Formula  Space group  Theory  Elongation ratio of the Wulff shape  Flatness of the crystal's equilibrium form  Relative area of the most exposed facet family in the Wulff construction [%]  Average surface energy of the equilibrium crystal shape [J/m2]  Formation energy of a 5-nanometer particle [eV/atom]  Equilibrium crystal shape (ECS) sphericity Ψ
MgCoSi₂  #63  r2SCAN meta-GGA  1.02  1.07  19  1.442  -0.139  0.96
BaEuN₂  #12  r2SCAN+rVV10  1  1.13  44  0.695  -0.766  0.89